{"formula": "HfZr2SiO8", "sg": "#21", "xc": "PBE", "remark": "doubtful", "hole conductivity effective mass (directional harmonic mean) [m_0]": 3.360}
{"formula": "Pb2ZrSnO6", "sg": "#8", "xc": "LAK", "hole conductivity effective mass (directional harmonic mean) [m_0]": 0.707}
{"formula": "Y2ScGaN4", "sg": "#166", "xc": "PBEsol", "hole conductivity effective mass (directional harmonic mean) [m_0]": 0.553}
{"formula": "wurtzite-derived ZnSiN2", "case": "[100] axis strained uniaxially by +0.5%", "xc": "r2SCAN+rVV10", "hole conductivity effective mass (directional harmonic mean) [m_0]": 1.158}
{"formula": "Hg2BrI", "sg": "#107", "case": "(110)-plane biaxial strain: +3%", "xc": "LDA", "hole conductivity effective mass (directional harmonic mean) [m_0]": 0.648, "energy relative to the unstrained structure [meV atom⁻¹]": 13.64, "average in-plane stress (tensile positive) [GPa]": 2.180}
{"formula": "NaO3Cl", "sg": "#11", "xc": "TPSS", "remark": "doubtful", "hole conductivity effective mass (directional harmonic mean) [m_0]": 2.963}
{"formula": "GaAl2N3", "sg": "#21", "case": "ε_biax = +3% in the (100) plane, all other strains zero", "xc": "r2SCAN", "hole conductivity effective mass (directional harmonic mean) [m_0]": 0.596, "energy relative to the unstrained structure [meV atom⁻¹]": 25.98, "average in-plane stress (tensile positive) [GPa]": 12.31}
{"formula": "BaCl2", "sg": "#62", "case": "(100)-plane biaxial strain: -2.25%", "xc": "PBEsol+D3(BJ)", "hole conductivity effective mass (directional harmonic mean) [m_0]": 1.191, "energy relative to the unstrained structure [meV atom⁻¹]": 6.724, "average in-plane stress (tensile positive) [GPa]": -1.573}
{"formula": "SnHfSiO6", "sg": "#3", "xc": "PBEsol", "remark": "doubtful", "hole conductivity effective mass (directional harmonic mean) [m_0]": 3.663}
{"formula": "SnZnSe2", "case": "freestanding sheet", "xc": "PBEsol", "hole conductivity effective mass (directional harmonic mean) [m_0]": 0.769}
{"formula": "Pb2HfZrO6", "sg": "#160", "case": "[11-20] axis strained uniaxially by +0.5%", "xc": "PBEsol", "remark": "doubtful", "hole conductivity effective mass (directional harmonic mean) [m_0]": 0.827}
{"formula": "CdZn3Te4", "sg": "Cm", "case": "-2.25% biaxial strain in the (001) plane", "xc": "WC", "hole conductivity effective mass (directional harmonic mean) [m_0]": 0.191, "energy relative to the unstrained structure [meV atom⁻¹]": 6.441, "average in-plane stress (tensile positive) [GPa]": -1.542}
{"formula": "LaYO3", "sg": "#164", "case": "(0001)-plane biaxial strain: -1.5%", "xc": "PBEsol", "remark": "doubtful", "hole conductivity effective mass (directional harmonic mean) [m_0]": 6.957}
{"formula": "CdZn3O4", "sg": "#8", "xc": "LDA", "remark": "doubtful: the gap is so narrow that the bands may be inverted", "hole conductivity effective mass (directional harmonic mean) [m_0]": 0.178}
{"formula": "Ba4PbTi5O15", "sg": "#123", "xc": "r2SCAN", "remark": "doubtful", "hole conductivity effective mass (directional harmonic mean) [m_0]": 1.479}
{"formula": "MoSeTe", "sg": "#187", "xc": "GLLB-SC", "hole conductivity effective mass (directional harmonic mean) [m_0]": 0.868}